First-principles data

Ti6CrFe5 (space group Immm) by r2SCAN with spin–orbit coupling => MAE density 0.044 MJ/m³, magnetic anisotropy ΔE 0.0075 meV per magnetic atom, magnetocrystalline anisotropy field μ₀H_A 0.37 T, magnetic hardness parameter 0.80, theoretical maximum energy product 17 kJ/m³, spin magnetization 0.29 T